Task: estimate the r2SCAN with HSE06 band edges result for interstitial Li in Cu2O [Pn-3m] (with the pure elements as reservoirs) (remark: a lower state may be missing; not checked against measurements).
Answer: formation energy (E<sub>F</sub> = E<sub>g</sub>/2) -0.46 eV and thermodynamically stable charge state at E<sub>F</sub> = E<sub>VBM</sub> + E<sub>g</sub>/2 1 e

Q: What does DFT-HSE06 give for H<sub>O</sub> in ZnInGaO<sub>4</sub> [R3m, No. 160] (Wyckoff 3a site with 1 Ga + 3 Zn neighbours, mean distance 1.98 Å, chemical potentials set to the elemental phases) (remark: not checked against measurements)?
A: The formation energy (E<sub>F</sub> = E<sub>g</sub>/2) is 2.14 eV, the thermodynamically stable charge state at E<sub>F</sub> = E<sub>VBM</sub> + E<sub>g</sub>/2 is 1 e and the defect formation energy at the valence band maximum (q = +1) is 0.62 eV.

Q: What does r2SCAN with HSE06 band edges give for C<sub>N</sub> in ordered Sc<sub>0.125</sub>Al<sub>0.875</sub>N [Cm, No. 8] (at the 4b lattice site of an ordered alloy, with 3 aluminum and 1 scandium neighbours averaging 1.91 Å from the site, atoms exchanged with the pure elemental phases) (remark: not checked against measurements)?
A: The formation energy (E<sub>F</sub> = E<sub>g</sub>/2) is 4.49 eV and the thermodynamically stable charge state at E<sub>F</sub> = E<sub>VBM</sub> + E<sub>g</sub>/2 is -1 e.

Task: estimate the rev-vdW-DF2 with HSE06 band edges result for interstitial Pd in h-BN [P63/mmc] (with the pure elements as reservoirs) (remark: a lower state may be missing; not checked against measurements).
Answer: formation energy (E<sub>F</sub> = E<sub>g</sub>/2) 2.95 eV and thermodynamically stable charge state at E<sub>F</sub> = E<sub>VBM</sub> + E<sub>g</sub>/2 0.00 e